Simulation summary

crystal & case & method & remark & result \\
\hline
interstitial H near the interfaces of the Si(001)/SiO$_2$/Hf$_{0.5}$Zr$_{0.5}$O$_2$ stack & 0.6 Å into amorphous SiO$_2$ from interface 2, the first SiO$_2$/Hf$_{0.5}$Zr$_{0.5}$O$_2$ interface, bonded to 1 O at charge +1 and to 1 Hf at charge -1 & hybrid DFT (HSE06) & one site in one model; one charge is only metastable; the H stays a proton, with its electrons on the stack's own atoms; its depth differs with its charge; this method missed its lab check & 0/-1 trap level above the silicon valence band edge -0.36 eV; energy from the 0/-1 defect level up to the conduction band minimum of silicon 1.49 eV; 0/-1 trap level above the valence band edge of amorphous SiO$_2$ 3.16 eV; depth of the (0/-1) defect level below the conduction band edge of amorphous SiO$_2$ 4.31 eV; 0/-1 trap level above the valence band edge of amorphous Hf$_{0.5}$Zr$_{0.5}$O$_2$ 2.74 eV; depth of the (0/-1) defect level below the conduction band edge of amorphous Hf$_{0.5}$Zr$_{0.5}$O$_2$ 2.57 eV \\
hydrogen–oxygen-vacancy complex in the vicinity of the Si(001)–Si$_4$O$_5$N$_2$ interface & depth in a-Si$_4$O$_5$N$_2$ = 4.7 Å, relative to interface 1 & HISS & one site in one model; the same calculation in HSE06 missed its lab check & +1/0 trap level above the silicon valence band edge 0.71 eV \\
interstitial H near the Si$_3$N$_4$/Si(111) interface & 4.1 Å into the Si from interface 2, bonded to 2 Si at charge +1, bonded to 1 Si at charge -1 & DFT (r2SCAN) & one site in one model; one charge is only metastable; its depth differs with its charge; the same calculation in HSE06 missed its lab check & 0/-1 trap level above the silicon valence band edge 0.80 eV \\
Ge on Si's site near the interface of HfO2/SiO2 on Si(001) & 0.7 Å into the amorphous SiO2 from interface 2, the first interface of SiO2 with HfO2, at a site bonded to 4 O & hybrid DFT (HSE06) & one site in one model; includes a wider rearrangement of the stack; not converged with the cell's size; this method missed its lab check & 0/-2 trap level above the silicon valence band edge 0.18 eV; energy from the 0/-2 defect level up to the conduction band minimum of silicon 0.95 eV; 0/-2 trap level above the valence band edge of amorphous SiO$_2$ 3.73 eV; depth of the (0/-2) defect level below the conduction band edge of amorphous SiO$_2$ 3.74 eV; 0/-2 trap level above the valence band edge of amorphous HfO$_2$ 3.37 eV; depth of the (0/-2) defect level below the conduction band edge of amorphous HfO$_2$ 2.18 eV \\
interstitial hydrogen close to the interface of SiO$_2$ with the (001) face of silicon (model 2) & 3.9 Å from interface 1 in a-SiO$_2$, bonded to 1 H for q = +1 and to 1 H for q = -1 & hybrid DFT (HSE06) & one site in one model; its rebonding leaves an atom further out short of a bond; the defect moves or rebonds away from this site; this method missed its lab check & +1/0 trap level above the silicon valence band edge 0.23 eV; energy from the +1/0 defect level up to the conduction band minimum of silicon 0.90 eV; +1/0 trap level above the valence band edge of amorphous SiO$_2$ 3.99 eV; depth of the (+1/0) defect level below the conduction band edge of amorphous SiO$_2$ 3.48 eV; 0/-1 trap level above the silicon valence band edge 0.90 eV; energy from the 0/-1 defect level up to the conduction band minimum of silicon 0.23 eV \\
nitrogen vacancy (V_N) in the vicinity of the Si$_2$N$_2$O/Si(001) interface & within a-Si$_2$N$_2$O, 3.3 Å beyond interface 1, first shell of 3 Si & hybrid DFT (HSE06) & one site in one model; this method missed its lab check & +1/0 trap level above the silicon valence band edge 0.55 eV; energy from the +1/0 defect level up to the conduction band minimum of silicon 0.58 eV; +1/0 trap level above the valence band edge of amorphous Si$_2$N$_2$O 2.16 eV; depth of the (+1/0) defect level below the conduction band edge of amorphous Si$_2$N$_2$O 2.85 eV; 0/-1 trap level above the silicon valence band edge 1.04 eV; energy from the 0/-1 defect level up to the conduction band minimum of silicon 0.09 eV \\
hydrogen–oxygen-vacancy complex in the vicinity of the Si(001)–HfO$_2$ interface & d = 6.5 Å from interface 1 (upper Si(001)/a-HfO$_2$ interface) into amorphous HfO$_2$ & TASK & one site in one model; one charge is only metastable; the passivant doesn't stay bonded at the defect; an unsure charge correction; its depth differs with its charge; the same calculation in HSE06 missed its lab check & +3/+1 trap level above the silicon valence band edge -0.35 eV \\
interstitial H near the interfaces of the Si(001)/SiO$_2$/ZrO$_2$ stack & interface 2, first SiO$_2$/ZrO$_2$ contact, site 2.4 Å inside a-ZrO$_2$, coordinated by 1 O at q = +1, by 2 Zr at q = -1 & TASK & one site in one model; a metastable level in HSE06; the H stays a proton, with its electrons on the stack's own atoms; not converged with the cell's size; the same calculation in HSE06 missed its lab check & +1/0 trap level above the silicon valence band edge 1.00 eV \\
near-interface V_Si in the pseudomorphic Si/Si$_{0.75}$Ge$_{0.25}$(001) heterostructure & 7.4 Å on the Si side of interface 1, site bonded to 4 Si atoms & hybrid DFT (HSE06) & one site in one model; one charge is only metastable; this method missed its lab check & +1/0 trap level above the silicon valence band edge 0.11 eV; energy from the +1/0 defect level up to the conduction band minimum of silicon 0.87 eV \\
interstitial H near the Al$_2$O$_3$/Si(001) interface & 0.5 Å into the amorphous Al2O3 from interface 1, the upper (001) face of Si against Al2O3, bonded to 1 O at charge +1, bonded to 1 Al at charge -1 & hybrid DFT (HSE06) & one site in one model; a metastable level; its rebonding leaves an atom further out short of a bond; this method missed its lab check & 0/-1 trap level above the silicon valence band edge 0.94 eV; energy from the 0/-1 defect level up to the conduction band minimum of silicon 0.18 eV; 0/-1 trap level above the valence band edge of amorphous Al$_2$O$_3$ 3.17 eV; depth of the (0/-1) defect level below the conduction band edge of amorphous Al$_2$O$_3$ 2.27 eV \\